First-principles data

With r2SCAN, we obtain for CuCdGaS<sub>3</sub> in Cm a formation energy from the elements of -0.7 eV/atom.

Calculations on Ti4RhCo in P4/mmm with r2SCAN yield a formation energy from the elements of -0.5 eV/atom.

Calculations on SnPb<sub>3</sub>Se<sub>2</sub>Te<sub>2</sub> in Fmm2 with r2SCAN yield a formation energy from the elements of -0.5 eV/atom.

With MACE-MPA-0 (machine-learned potential), we obtain for Ca<sub>2</sub>TiSiSe<sub>2</sub>O<sub>12</sub> in C2 a formation energy from the elements of -2.1 eV/atom.

Calculations on Ag7Sn3 in C2/m with PBEsol yield a formation energy from the elements of 0.0 eV/atom.

With PBEsol, we obtain for Sr<sub>2</sub>MnO<sub>3</sub>F in P4/nmm (remark: not the ground state) a formation energy from the elements of -2.7 eV/atom.

Calculations on TaNbMnB<sub>4</sub> in Imm2 with r2SCAN yield a formation energy from the elements of -0.7 eV/atom.

Calculations on Zr<sub>3</sub>SiN in Cmcm with LDA (remark: doubtful: it includes the strain energy of another functional's geometry) yield a formation energy from the elements of -1.4 eV/atom.

Calculations on In<sub>3</sub>PAs<sub>2</sub> in Pm with r2SCAN yield a formation energy from the elements of -0.4 eV/atom.

With rVV10, we obtain for Pb<sub>2</sub>Sn<sub>2</sub>Se<sub>2</sub>STe in Amm2 a formation energy from the elements of -0.5 eV/atom.

Calculations on ordered Ta<sub>0.75</sub>Nb<sub>0.25</sub>Ru<sub>3</sub> in Im-3m with LDA (remark: doubtful: it includes the strain energy of another functional's geometry) yield a formation energy from the elements of -0.2 eV/atom.

Calculations on NaScP<sub>2</sub>S<sub>6</sub> in Fdd2 with MS0 (remark: doubtful: it includes the strain energy of another functional's geometry) yield a formation energy from the elements of -1.0 eV/atom.

Calculations on MgPb<sub>2</sub>SSe<sub>2</sub> in Imm2 with HSE06 yield a formation energy from the elements of -0.8 eV/atom.

With r2SCAN, we obtain for CoPtNi<sub>3</sub>Al<sub>3</sub> in P4mm a formation energy from the elements of -0.5 eV/atom.

With r2SCAN, we obtain for V<sub>7</sub>Fe<sub>6</sub> in R-3m (remark: doubtful) a formation energy from the elements of 0.0 eV/atom.

Calculations on CoSbS in P21/c with r2SCAN yield a formation energy from the elements of -0.4 eV/atom.